First-principles data

S in Pnnm was studied in HSE06+D3, where its net magnetization equals 0.00 μB/atom.
TlTeI3 in P2_1/c was studied in r2SCAN+rVV10, where its net magnetization equals 0.00 μB/atom.
Ba3Ti3O8 in Cmcm was studied in DFT-r2SCAN, where its net magnetization equals 0.14 μB/atom.
SrBi2O7B2 in P6_3/m was studied in r2SCAN+rVV10, where its net magnetization equals 0.00 μB/atom.